Simulation summary

According to transition-state theory on HSE06-D3(BJ)//r²SCAN+rVV10, the reaction MoO2(acac)* + H2 → MoHO(OH)(acac)* on hydroxylated monoclinic ZrO2(-111), with 4.5 bridging OH per nm², carrying the product of O-H* + MoO2(acac)2 → O-MoO2(acac)* + Hacac (1.33 nm² periodic slab, gas held at 10 Pa) (remark: not checked against measurements; with estimated vibrations) has a log10 of the rate constant of the reaction from the adsorbed state in s⁻¹ (250 °C) of -2.5. According to r²SCAN+rVV10, dicarbonyl(cyclopentadienyl)(ethyl)ruthenium adsorbed on clean Co(0001) surface (in-plane cell area 0.84 nm²) has a change in the cell's dipole moment on adsorption (positive if its positive end points outward) of 0.60 e Å, a change in work function on adsorption of -1.29 eV, a zero-point correction to the adsorption energy of -0.05 eV and a harmonic entropy of adsorption (250 °C, 1 bar) of -221 J/(mol K). At the ωB97M-V//r²SCAN+rVV10 level, the reaction O-H* + HfCpCl3 → O-Hf(C5H5)Cl2* + HCl (HfCpCl3 = trichloro(cyclopentadienyl)hafnium) at a full inhibitor layer of butanethiol (bound by BuSH + OH* → C4H9S* + H2O; 3.3 per nm²) on amorphous HfO2 with 6.7 OH per nm² (1.19 nm² cell) (remark: not checked against measurements; one patch of a glass that a learned potential made) shows a reaction energy (from the separated reactants to the separated products) of -0.58 eV. At the rev-vdW-DF2//r²SCAN+rVV10 level, the reaction AlMe2(OiPr) → AlMe(OiPr)* + Me* (AlMe2(OiPr) = isopropoxodimethylaluminium) at a full inhibitor layer of butanethiol (bound by BuSH → C4H9S* + ½ H2; 6.1 per nm²), less one molecule per cell, on clean W(110) surface (in-plane cell area 1.48 nm²) (remark: not checked against measurements; the inhibitors move aside, over an unknown barrier; the reference layer relaxed to a lower form) shows a reaction energy (from the separated reactants to the adsorbed products) of -0.58 eV. At the rev-vdW-DF2//r²SCAN+rVV10 level, the reaction MoH2(C5H5)* + H2 → MoH3(C5H5)* + H* (with that H on an atom that held the fragment) on methylated amorphous SiO2 (a model of SiOCH), with 2.8 Si-CH3 and 1.4 OH per nm², carrying the product of O-H* + MoCp2H2 → O-MoH2(C5H5)* + CpH (in-plane cell area 1.45 nm²) (remark: not checked against measurements; one patch of a glass that a learned potential made; the slab may have a lower form) shows an activation barrier (from the adsorbed state) of 1.49 eV, a transition-state energy (relative to the separated reactants) of 1.26 eV and a reaction energy (from the separated reactants to the adsorbed products) of 1.20 eV. According to transition-state theory on rev-vdW-DF2//r²SCAN+rVV10, MoCl5 adsorbed on hydroxylated rutile SnO2(110), with 4.7 terminal OH and 4.7 bridging OH per nm² (1.29 nm² cell, gas at 10 Pa) (remark: not checked against measurements; includes a surface proton's move; sensitive to the slab's thickness) has a log10 of the equilibrium fractional coverage by the intact molecule, ignoring reactions (250 °C) of 0.0. At the rev-vdW-DF2//r²SCAN+rVV10 level, the reaction MoO(OH)(acac)2* + H2 → MoHO(OH)(acac)* + Hacac on AlN(0001), with NH2 on three in four of the top Al atoms and NH3 on the rest, carrying the product of N-H* + MoO2(acac)2 → N-MoO(OH)(acac)2* (in-plane cell area 1.00 nm²) (remark: not checked against measurements; an unconfirmed saddle; the adsorbed and transition states count from slightly different forms of the surface; the polar slab has an unscreened field; the precursor's own reaction is doubtful; the saddle covers only part of the step) shows an activation barrier (from the adsorbed state) of 0.94 eV. At the r²SCAN+rVV10 level, the reaction SiH3(NSi2H6) → SiH3* + NSi2H6* at a full inhibitor layer of butanethiol (bound by BuSH → C4H9S* + ½ H2; 6.1 per nm²) on clean Cu(111) surface (in-plane cell area 1.48 nm²) (remark: not checked against measurements; an inhibitor lifts off the surface, over an unknown barrier; from a constrained structure, not a true saddle; includes a rearrangement of the surface; the inhibitors move aside, over an unknown barrier) shows a transition-state energy (relative to the separated reactants) of 3.26 eV, an activation barrier (from the adsorbed state) of 3.54 eV and a shift of the transition-state energy by the inhibitor (inhibited less uninhibited surface, each at its best site) of 3.76 eV. At the transition-state theory on optB88-vdW//r²SCAN+rVV10 level, the reaction Si2Cl6 → Si(SiCl3)Cl2* + Cl* at a full inhibitor layer of butanethiol (bound by BuSH → C4H9S* + ½ H2; 5.6 per nm²), less one molecule per cell, on bare TiN(100) slab (1.78 nm² periodic slab, gas held at 10 Pa) (remark: not checked against measurements; a product has no bond to the surface, and might desorb; from a constrained structure, not a true saddle; includes a rearrangement of the surface; other bonds change too; the inhibitors move aside, over an unknown barrier; the reference layer relaxed to a lower form; the top may be a constrained point on the way into the layer; with estimated vibrations) shows a log10 of the reverse rate constant in s⁻¹ (400 °C) of 5.7. According to transition-state theory on optB88-vdW//r²SCAN+rVV10, tricarbonyl(trimethylenemethane)ruthenium adsorbed on a full inhibitor layer of butyltrihydroxysilane (bound by Si(nBu)(OH)3 → SiC4H11O3* + ½ H2; 5.1 per nm²) on bare Ru(0001) (1.57 nm² cell, gas at 10 Pa) (remark: not checked against measurements; with estimated vibrations) has a log10 of the equilibrium fractional coverage by the intact molecule, ignoring reactions (250 °C) of -9.3. According to transition-state theory on rev-vdW-DF2//r²SCAN+rVV10, the reaction HfCl4 → HfCl3* + Cl* at a full inhibitor layer of butanethiol (bound by BuSH + OH* → C4H9S* + H2O; 5.5 per nm²) on hydroxylated wz-ZnO(0001) slab with a bridging OH surface density of 5.6 nm⁻² (1.44 nm² periodic slab, gas held at 10 Pa) (remark: not checked against measurements; a higher saddle may lie on the way; an unconfirmed saddle; other bonds change too; the polar slab has an unscreened field; with estimated vibrations) has a log10 of the rate constant of the reaction from the adsorbed state in s⁻¹ (250 °C) of -13.4. According to transition-state theory on ωB97M-V//r²SCAN+rVV10, tetrakis(dimethylamido)hafnium adsorbed on a full inhibitor layer of pinacolborane (bound by HBpin + H* → BC6H12O2* + H2; 1.7 per nm²) on amorphous Si3N4 with 4.3 NH2 and 4.3 NH per nm² (1.16 nm² cell) (remark: not checked against measurements; one patch of a glass that a learned potential made; the slab has a lower form; with estimated vibrations) has a Arrhenius activation energy of molecular desorption (250 °C) of 0.88 eV, a log10 of the rate constant of molecular desorption in s⁻¹ (150 °C) of 8.6, a log10 of the rate constant of molecular desorption in s⁻¹ (250 °C) of 10.7 and a log10 of the rate constant of molecular desorption in s⁻¹ (350 °C) of 12.0. At the transition-state theory on rev-vdW-DF2//r²SCAN+rVV10 level, the reaction O-[C6H11]* + HfCl4 → O-HfCl3* + [C6H11]Cl at a full inhibitor layer of 3-hexyne (bound by hexyne + H* → C6H11*; 2.8 per nm²) on OH-terminated wz-CoO(0001), 5.7 bridge-bonded OH per nm², a model for cobalt's native oxide (1.40 nm² periodic slab, gas held at 10 Pa) (remark: not checked against measurements; from a constrained structure, not a true saddle; the final products' energy is unknown; this method nearly closes the oxide's gap; with estimated vibrations) shows a log10 of the net rate per site in s⁻¹, ignoring competing reactions (150 °C) of -32.8, a log10 of the net rate per site in s⁻¹, ignoring competing reactions (250 °C) of -26.7 and a log10 of the net rate per site in s⁻¹, ignoring competing reactions (350 °C) of -22.5. According to transition-state theory on HSE06-D3(BJ)//r²SCAN+rVV10, the reaction O-[C4H12NSi]* + HfCl4 → O-HfCl3* + [C4H12NSi]Cl at a full inhibitor layer of bis(dimethylamino)dimethylsilane (bound by SiMe2(NMe2)2 + H* → SiC4H12N* + C2H7N; 1.4 per nm²), less one molecule per cell, on Cu2O(100) with 5.6 bridging OH per nm² (a model of copper's native oxide) (1.43 nm² cell, gas at 10 Pa) (remark: not checked against measurements; with estimated vibrations) has a log10 of the net rate per site in s⁻¹, ignoring competing reactions (150 °C) of -13.6, a log10 of the net rate per site in s⁻¹, ignoring competing reactions (250 °C) of -8.5 and a log10 of the net rate per site in s⁻¹, ignoring competing reactions (350 °C) of -5.0. According to transition-state theory on r²SCAN+rVV10, MoO2Cl2 adsorbed on a full inhibitor layer of trimethoxy(phenyl)silane (bound by SiPh(OMe)3 + H* → SiC8H11O2* + CH4O; 1.8 per nm²) on amorphous Al2O3 with 7.2 OH per nm² (1.11 nm² cell, gas at 10 Pa) (remark: not checked against measurements; one patch of a glass that a learned potential made; the slab has a lower form; with estimated vibrations) has a log10 of the equilibrium fractional coverage by the intact molecule, ignoring reactions (400 °C) of -8.3. At the rev-vdW-DF2//r²SCAN+rVV10 level, the reaction [C5H4N]* + MoF6 → F* + [C5H4N]MoF5* at a full inhibitor layer of pyridine (bound by pyridine → C5H4N* + ½ H2; 4.6 per nm²) on clean Mo(110) surface (in-plane cell area 1.54 nm²) (remark: not checked against measurements; from a constrained structure, not a true saddle; the adsorbed precursor is ionized, so this holds only at about one per cell) shows an activation barrier (from the adsorbed state) of 1.79 eV. According to transition-state theory on optB88-vdW//r²SCAN+rVV10, the reaction MoCl5 → MoCl4* + Cl* on hydroxylated hexagonal La2O3(0001) (10.0 OH/nm²) (1.20 nm² periodic slab, gas held at 10 Pa) (remark: r2SCAN+rVV10 missed its lab check on sticking probabilities; a higher saddle may lie on the way; a lower path may exist; includes a rearrangement of the surface; other bonds change too; the product can fall back, so it assumes a further step that takes 1 s; the slab has a lower form; the surface has many forms, and lower ones may exist) has a log10 of the net rate per site in s⁻¹, ignoring competing reactions (150 °C) of 0.0, a log10 of the net rate per site in s⁻¹, ignoring competing reactions (250 °C) of 0.2, a log10 of the net rate per site in s⁻¹, ignoring competing reactions (350 °C) of 0.3 and a log10 of the net rate per site in s⁻¹, ignoring competing reactions (450 °C) of 0.5. At the transition-state theory on rev-vdW-DF2//r²SCAN+rVV10 level, the reaction Hf(NMe2)4 → C8H23HfN4* + H* (by C-H scission, on the surface's metal atoms; Hf(NMe2)4 = tetrakis(dimethylamido)hafnium) at a full inhibitor layer of ethanol (bound by EtOH → C2H5O* + ½ H2; 7.8 per nm²) on bare cubic TaN(100), distorted (1.54 nm² cell, gas at 10 Pa) (remark: not checked against measurements; from a constrained structure, not a true saddle; its electronic state is in doubt; the ideal slab's distortion is peculiar to this cell; with estimated vibrations) shows a log10 of the rate constant of the reaction from the adsorbed state in s⁻¹ (250 °C) of -41.8. At the optB88-vdW//r²SCAN+rVV10 level, the reaction HfCl4 → HfCl3* + Cl* at a full inhibitor layer of (dimethylamino)trimethylsilane (bound by SiMe3(NMe2) → SiC5H14N* + ½ H2; 2.0 per nm²) on clean Rh(111) surface (in-plane cell area 0.99 nm²) (remark: not checked against measurements; from a constrained structure, not a true saddle; its electronic state is in doubt; r2SCAN+rVV10's magnetism here may be an artefact; the inhibitors move aside, over an unknown barrier; the top may be a constrained point on the way into the layer) shows a transition-state energy (relative to the separated reactants) of -0.06 eV and a shift of the transition-state energy by the inhibitor (inhibited less uninhibited surface, each at its best site) of 1.84 eV. At the ωB97M-V//r²SCAN+rVV10 with a CCSD(T) cluster correction level, the reaction Si-H* + Si3H8 → Si-SiH2(SiH3)* + SiH4 on Si(110), with one H on each top Si atom (1.25 nm² cell) (remark: not checked against measurements) shows a reaction energy (from the separated reactants to the adsorbed products) of -0.56 eV, a reaction energy (from the separated reactants to the separated products) of -0.35 eV and a desorption energy of the gaseous product of 0.21 eV. According to transition-state theory on ωB97M-V//r²SCAN+rVV10, the reaction O-H* + Hf(NMe2)4 → O-Hf(NMe2)3* + HNMe2 (Hf(NMe2)4 = tetrakis(dimethylamido)hafnium) on Si0.5Ge0.5(100), with OH on each dimer's Si and H on its Ge, on alternate sides of the row (1.22 nm² cell, gas at 10 Pa) (remark: not checked against measurements; an upper limit; one random arrangement of the alloy) has a Arrhenius activation energy of desorption of the gaseous product (250 °C) of 0.78 eV and a log10 of the rate constant of desorption of the gaseous product in s⁻¹ (250 °C) of 11.2. According to transition-state theory on r²SCAN+rVV10, MoO2Cl2 adsorbed on bare β-Mo2N(001) (1.44 nm² periodic slab, gas held at 10 Pa) (remark: not checked against measurements; r2SCAN+rVV10's magnetism here may be an artefact; the slab has a lower form) has a log10 of the equilibrium fractional coverage by the intact molecule, ignoring reactions (250 °C) of 0.0. At the transition-state theory on ωB97M-V//r²SCAN+rVV10 level, the reaction O-H* + RuCp2 → O-Ru(C5H5)* + CpH (RuCp2 = bis(cyclopentadienyl)ruthenium) on amorphous Si2N2O (1.7 NH2/nm², 3.4 OH/nm², 3.4 NH/nm²) (1.18 nm² periodic slab, gas held at 10 Pa) (remark: not checked against measurements; its edge-sharing tetrahedra may be unusually reactive; one patch of a glass that a learned potential made; the slab has a lower form) shows a Arrhenius activation energy of desorption of the gaseous product (250 °C) of 1.39 eV and a log10 of the rate constant of desorption of the gaseous product in s⁻¹ (250 °C) of 5.5. According to transition-state theory on HSE06-D3(BJ)//r²SCAN+rVV10, the reaction Ru(CO)3(dmbd·H)* + H2 → Ru(CO)2(dmbd·H)(H2)* + CO on amorphous WO3 with 4.1 OH per nm² (a model of tungsten's native oxide), carrying the product of O-H* + Ru(dmbd)(CO)3 → O-Ru(CO)3(dmbd·H)* (1.46 nm² cell, gas at 10 Pa) (remark: not checked against measurements; one patch of a glass that a learned potential made; the ligand could probably leave far faster unaided; the saddle may be that of another motion; with estimated vibrations) has a log10 of the net rate per site in s⁻¹, ignoring competing reactions (150 °C) of -9.0, a log10 of the net rate per site in s⁻¹, ignoring competing reactions (250 °C) of -6.1, a log10 of the net rate per site in s⁻¹, ignoring competing reactions (350 °C) of -4.1 and a log10 of the net rate per site in s⁻¹, ignoring competing reactions (450 °C) of -2.6. According to transition-state theory on r²SCAN+rVV10, the reaction Hf(NMe2)4 → C8H23HfN4* + H* (by C-H scission; Hf(NMe2)4 = tetrakis(dimethylamido)hafnium) at a full inhibitor layer of butanal (bound by butanal → C4H7O* + H*; 3.8 per nm²), less one molecule per cell, on bare TiSi2 (C54) (001) (1.57 nm² periodic slab, gas held at 10 Pa) (remark: not checked against measurements; a product has no bond to the surface, and might desorb; the inhibitors move aside, over an unknown barrier; the slab has a lower form; with estimated vibrations) has a log10 of the reverse rate constant in s⁻¹ (250 °C) of 12.6. At the transition-state theory on optB88-vdW//r²SCAN+rVV10 (no better than guessing on published processes) level, the initial uptake of tris(acetylacetonato)ruthenium with no inhibitor on disordered RuO2 layer on Ru(0001), with 3.8 OH per nm² (a model of ruthenium's native oxide) versus amorphous Si3N4 with 4.3 NH2 and 4.3 NH per nm² (precursor at 10 Pa) (remark: r2SCAN+rVV10 missed its lab check on sticking probabilities; first steps on ideal surfaces, not a film's selectivity; one patch of a glass that a learned potential made; the slab has a lower form; this approach missed its lab check on selectivity; uptake on oxidised Ru may be too low) shows a log10 of the uptake rate on oxidised Ru over that on Si3N4 (250 °C) of 7.3 and a log10 of the uptake rate on oxidised Ru over that on Si3N4 (350 °C) of 6.0. At the transition-state theory on rev-vdW-DF2//r²SCAN+rVV10 level, H2 adsorbed on amorphous Ta2O5 with 4.7 OH per nm², carrying the product of O-H* + MoO2(acac)2 → O-MoO2(acac)* + Hacac (1.27 nm² cell) (remark: not checked against measurements; one patch of a glass that a learned potential made; the precursor's own reaction is doubtful; the reference surface relaxed to a lower form; the slab has a lower form) shows a log10 of the rate constant of molecular desorption in s⁻¹ (450 °C) of 13.1.